Compound	Space group	System	observed	Theory	Remark	Result
MgZr2Pt	No. 99	(110) facet, 11.7 Å thick film	-	DFT (PBEsol)	-	surface energy 1.58 J/m2
Hf3Rh2In3	No. 157	Sn_In defect, 1 out of 18	-	DFT (r2SCAN)	-	lattice constant a 7.413 Å; lattice constant c 3.290 Å; mean distance from the doped site to its 12 nearest neighbours 3.106 Å; change in volume per atom 0.030 %
Mg6TeSe5	No. 12	-	-	DFT (PBEsol)	-	calculated band gap 1.36 eV
Nb3WPt2Al6	No. 160	-	-	BLYP	-	density of states within about 0.4 eV of the Fermi level 0.415 states/eV per atom
YCoSb2	P4/nmm	(101) surface, 7.8 Å film	-	HSEsol	-	calculated band gap 0.00 eV
ZrAu2	I4/mmm	(100) surface, 8.9 Å film	-	DFT (r2SCAN)	-	density of states within about 0.2 eV of the Fermi level 0.587 states/eV per atom
Sc2PBi	No. 194	Sb_Bi defect, 1 out of 8	-	DFT (PBEsol)	-	density of states within about 0.4 eV of the Fermi level 0.600 states/eV per atom
InGaWO6	P-421m	(100) surface, 7.0 Å film	-	mBEEF	doubtful: the cells may differ in a second way, such as a distortion that only some of them made, so their differences needn't come from the stated change	ionization energy 8.12 eV
CuBSTe	No. 24	-	-	DFT (r2SCAN)	-	energy of formation -0.11 eV/atom
Zr6CoSe2	No. 157	-	-	hybrid DFT (HSE06)	-	density of states within about 0.4 eV of the Fermi level 0.489 states/eV per atom
Zr2SnWS6Se2	No. 8	-	-	rev-vdW-DF2	-	density of states within about 0.4 eV of the Fermi level 0.369 states/eV per atom; energy of mixing from ZrSnS3Se and ZrWS3Se in the Pm structure 3.799 meV/atom
AuCu2Zn	No. 123	neutral Cu_Zn defect, supercell of 32 atoms	-	DFT (r2SCAN)	-	density of states within about 0.4 eV of the Fermi level 0.287 states/eV per atom
MnS	No. 119	-	MnS (α, Fm-3m): ordered moment 5 μB (for Mn, low temperature, neutron diffraction)	DFT (r2SCAN)	-	largest spin moment on one atom 4.267 μB
Pd3Bi2S2	No. 199	-	-	r²SCAN+SOC	-	density of states within about 0.4 eV of the Fermi level 0.298 states/eV per atom
Ta2NbW3Mo6	No. 71	(001) facet, 6.7 Å thick film	-	hybrid DFT (HSE06)	-	work function 4.79 eV
Mg2TeSO8	No. 115	-	-	DFT (PBEsol)	-	calculated band gap 2.99 eV
3R β-CuCNS	No. 160	Mo_Cu defect, 1 out of 8	CuCNS (β, R3m): optical gap 3.6 eV (p-type, absorption edge at 345 nm, diffuse reflectance)	hybrid DFT (HSE06)	doubtful: the run may have ended in a false, metastable or unconverged electronic or spin state	calculated widest gap near the Fermi level 0.726 eV; calculated gap between filled and empty levels 0.000 eV
CrCl3	-	sheet	-	DFT (PBEsol)	-	net moment 0.75 μB/atom
LaOsGe3	No. 107	(100) facet, 13.2 Å thick film	-	PET-OMat-S (machine-learned potential)	-	surface energy 1.06 J/m2
Y3Se2	No. 167	(10-11) facet, 8.5 Å thick film	-	r²SCAN+D3(BJ)-ATM	-	density of states within about 0.2 eV of the Fermi level 0.802 states/eV per atom
NbWMo2	Immm	(100) surface, 11.1 Å film	-	DFT (PBEsol)	-	work function 4.12 eV
Mo3S5Te	-	P_S defect (site 3 of 5) in a sheet, 1 out of 15	-	DFT (PBEsol)	doubtful	electron affinity 5.15 eV
C49 ZrSi2	-	(100) facet, 3.7 Å thick film	-	DFT (PBEsol)	doubtful	density of states within about 0.2 eV of the Fermi level 0.857 states/eV per atom
Au3Te6BrCl2	P1	-	-	BEEF-vdW	-	energy of formation -0.28 eV/atom